DFT results

intermetallic Rh3NiGa2 [P-3m1] / HISS / elastic stiffness coefficient c13 137.8 GPa / elastic stiffness coefficient c33 386.8 GPa / elastic stiffness coefficient c44 99.98 GPa / maximum local spin moment 1.483 Bohr magnetons / Poisson's ratio from the Hill-averaged bulk and shear moduli 0.287 / longitudinal sound velocity v_l (polycrystalline) 5.828 km/s
Au2AgIn2Sn [P-4m2], -2.25% biaxial strain in the (001) plane, other dimensions held / PET-OMAD-S (machine-learned potential) / lowest optical-branch frequency at the BZ center (negative for an imaginary mode) 38.55 cm⁻¹